Simulation summary

DFT-PBEsol predicts that Co (P63/mmc) ((0001)[1-100] shear superimposed on a constant hydrostatic tensile stress of 2 GPa, other stress components relaxed, stress and strain relative to the hydrostatic state) has a lowest phonon frequency on a small supercell's q-grid at shear strain γ = 8.8% (zone-center acoustic modes omitted, negative for an unstable mode) of 1.59 THz.
DD-PBE0 on HSE06 geometries predicts that N on O's site next to Sc on Hf's site in HfZrO4 (Pc) (polar orthorhombic phase, Hf and Zr in alternate (001) planes, charge +3, spin 1/2, on the O site with 2 Hf and 1 Zr at a mean 2.11 Å, about C1 symmetry, nucleus: Zr with 7 O at 2.09 to 2.31 Å, 3.06 Å from the atom with the most spin) (remark: the isotropic part lacks core polarization) has a ⁹¹Zr anisotropic hyperfine coupling constant b (A∥ = a + 2b) of -3.49 MHz.